First-principles data

Crystal  Space group  Functional  Result
Ba3Mn2HfO9  P63/mmc  r²SCAN+U shifted to the HSE06 gap  refractive index at 589 nm (across c) 2.25; refractive index at 589 nm (along c) 2.33
La2PH2I  P-3m1  r²SCAN shifted to the HSE06 gap  refractive index at 589 nm (across c) 3.19; refractive index at 589 nm (along c) 3.24
lithium selenate  R-3  r²SCAN shifted to the HSE06 gap  refractive index at 589 nm (across c) 1.61; refractive index at 589 nm (along c) 1.62
KRu(PO4)2  P-1  r²SCAN shifted to the HSE06 gap  refractive index at 589 nm (nearly perpendicular to the ab plane) 2.27; refractive index at 589 nm (at 19° from b) 2.53; refractive index at 589 nm (at 42° from a) 2.81
CaBi2SnO6  R3  r²SCAN shifted to the HSE06 gap+SOC  refractive index at 589 nm (across c) 2.38; refractive index at 589 nm (along c) 2.31
Fe7(AsO4)6  P-1  r²SCAN+U shifted to the HSE06 gap  refractive index at 589 nm (at 39° from a) 1.97; refractive index at 589 nm (at 15° from b) 2.02; refractive index at 589 nm (at 33° from c) 2.04
KIn2CrCl6  P21/c  r²SCAN+U+rVV10 shifted to the HSE06 gap  refractive index at 589 nm (at 15° from a) 2.09; refractive index at 589 nm (at 14° from c) 2.12; refractive index at 589 nm (along b) 2.19
CuPSe4  C2/c  r²SCAN+rVV10 shifted to the HSE06 gap  refractive index at 589 nm (at 24° from c) 2.77; refractive index at 589 nm (along b) 3.05; refractive index at 589 nm (at 40° from a) 4.24
NaGaH3  P21/c  r²SCAN shifted to the HSE06 gap  refractive index at 589 nm (at 23° from c) 1.84; refractive index at 589 nm (along b) 1.84; refractive index at 589 nm (at 39° from a) 1.93
C7H11ClN2OS  C2  r²SCAN+rVV10 shifted to the HSE06 gap  refractive index at 589 nm (nearly perpendicular to the ab plane) 1.59; refractive index at 589 nm (along b) 1.78; refractive index at 589 nm (at 7° from a) 1.83
Ba2LaSbO6  C2/m  r²SCAN shifted to the HSE06 gap  refractive index at 589 nm (nearly perpendicular to the bc plane) 1.97; refractive index at 589 nm (along b) 1.97; refractive index at 589 nm (at 9° from c) 1.98
C14H12O4  P-1  r²SCAN+rVV10 shifted to the HSE06 gap  refractive index at 589 nm (at 34° from b) 1.62; refractive index at 589 nm (at 10° from a) 1.85; refractive index at 589 nm (at 37° from c) 2.20
Ba3Sr4(BO3)3F5  P63mc  r²SCAN shifted to the HSE06 gap  refractive index at 589 nm (across c) 1.67; refractive index at 589 nm (along c) 1.70
NaHoP4O12  P21/c  r²SCAN shifted to the HSE06 gap  refractive index at 589 nm (along b) 1.60; refractive index at 589 nm (along a) 1.60; refractive index at 589 nm (perpendicular to the ab plane) 1.63
Tl2Mg3Br8  C2/m  r²SCAN shifted to the HSE06 gap+SOC  refractive index at 589 nm (along b) 1.94; refractive index at 589 nm (along c) 1.94; refractive index at 589 nm (perpendicular to the bc plane) 2.03
BiAuO2  C2/m  r²SCAN shifted to the HSE06 gap  refractive index at 589 nm (at 14° from a) 2.52; refractive index at 589 nm (at 23° from c) 2.60; refractive index at 589 nm (along b) 2.70